DFT results

When substitutional Ru on the W site with an adjacent H adatom in freestanding single-layer 2H-WSe2 is calculated with HSE06 hybrid DFT (remark: the same atoms are lower as another defect; a hybrid suits the metal reservoir poorly; a lower bound, as the guest's own compounds aren't counted; not checked against measurements), the formation energy when neutral (W-rich, with Ru from hcp Ru and H from H2 gas) is 2.48 eV and the formation energy when neutral (Se-rich, with Ru from hcp Ru and H from H2 gas) is 0.53 eV.